DFT results

[PBEsol] Al3Ga3InAs7 (R3m, no. 160): hole conductivity effective mass (directional harmonic mean) = 0.157 m_0
[PBEsol] TaGdS4 (C2/c, no. 15): mass density = 6.099 g/cm^3, average nearest-neighbour interatomic distance = 2.433 Å, cell length a = 7.772 Å, b lattice parameter = 13.35 Å, lattice constant c = 6.068 Å, interaxial angle β in the conventional cell = 126.2 degrees
[LDA] Ni3InSn2 (P6/mmm): calculated bandgap energy = 0.00 eV
[rev-vdW-DF2] TlHCl2 (P21/m, no. 11) (remark: without LO-TO splitting): highest Γ-point phonon frequency = 2338 cm^-1
[r2SCAN] Tl2PtF6 (P-3m1, no. 164) (remark: doubtful): hole conductivity effective mass (directional harmonic mean) = 2.267 m_0
[WC] Al6MnLa (P4/mmm, no. 123), NSP calculation: D(E) averaged from about 0.4 eV below to about 0.4 eV above E_F = 0.805 states/eV per atom
[BEEF-vdW] NiMnPd6S8 (P2/m, no. 10), under uniaxial strain of +1% in the [100] direction: calculated bandgap energy = 0.00 eV
[PET-OMat-S (machine-learned potential)] CoCuLuP2 (I-4m2, no. 119): Voigt–Reuss–Hill shear modulus = 62.62 GPa, aggregate Young's modulus Y (VRH) = 163.9 GPa, elastic stiffness c11 = 237.1 GPa, elastic stiffness c12 = 70.55 GPa, elastic stiffness c13 = 114.9 GPa, elastic stiffness c33 = 214.0 GPa